Calculated properties

PBEsol on HSE06 geometries gives Li on Ga's site in wurtzite GaN (P63mc) (charge +1, spin 3/2, about Cs symmetry, nucleus: Ga with 4 N at 1.93 to 1.95 Å, 1.95 Å from the atom with the most spin) (remark: a lower, rearranged state exists; the ground state is unsure; the isotropic part lacks core polarization) a gallium-69 contact hyperfine constant of -24.4 MHz and a Ga-69 dipolar hyperfine constant A_dip (A∥ = A_iso + 2A_dip) of 0.64 MHz.